DFT results

Within r²SCAN ΔSCF on r²SCAN+rVV10 geometries, an N atom (in C4H10N; bonded to 2 C, and to Hf of the surface) of the adsorbed product of the step SiH2(NEt2)2 → SiH2(NEt2)* + NEt2* on bare monoclinic HfO2(-111) (coverage 0.76 per nm²) (remark: not checked against measurements; the product may have lower forms) is found to have a core-level N 1s binding-energy shift (relative to N bonded to 2 C and Si in gaseous SiH2(NEt2)2) of -1.63 eV, an initial-state part of the N 1s shift (relative to N bonded to 2 C and Si in gaseous SiH2(NEt2)2) of -0.13 eV and a final-state (screening) part of the N 1s shift (relative to N bonded to 2 C and Si in gaseous SiH2(NEt2)2) of -1.50 eV.